Computed values

formula & space group & system & functional & result \\
\hline
K$_{3}$TaSeTe$_{3}$ & R3m, No. 160 & +1% uniaxial strain along [0001] & hybrid DFT (HSE06) & theoretical direct gap E$_{g}$,dir 2.057 eV; orientationally averaged effective hole mass (harmonic average) 0.704 m0 \\
NbVNi$_{6}$ & P$\bar{6}$m2, No. 187 & - & MACE-MPA-0 (machine-learned potential) & ΔH$_{f}$ -0.24 eV atom⁻¹ \\
SrBiFeSnO$_{6}$ & R3, No. 146 & on the lattice of SrBiFeTiO6 & LDA+U & net spin moment 0.50 μB per atom \\
Ba$_{2}$Zr$_{2}$S$_{5}$ & P4/mmm, No. 123 & - & hybrid DFT (HSE06) & theoretical electronic band gap 0.00 eV \\